First-principles data

Crystal, Functional, Remark, Single-path hopping rate in the most favourable direction at 25 °C [s⁻¹], Single-path hopping rate in the most favourable direction at 100 °C [s⁻¹], Single-path hopping rate in the most favourable direction at 250 °C [s⁻¹], Single-path hopping rate in the most favourable direction at 400 °C [s⁻¹]
single Mo adatom on 1 ML pseudomorphic Pd/Cu(100), transition-state theory on r2SCAN+rVV10, "not checked against measurements; the adatom is metastable, as it's lower once it enters or rearranges the surface; the adatom is partly embedded, or the surface buckles under it; probably depends on the cell's size; functionals disagree on its spin; the added element's arrangement is assumed", 48000, 1.9e+06, 1.2e+08, 1.2e+09
single Co adatom on 1 ML pseudomorphic Ni/Ru(0001), transition-state theory on PBEsol, not checked against measurements; it's partly embedded in the top layer; the added element's arrangement is assumed, 2.4e+06, 4.4e+07, 1.2e+09, 7.8e+09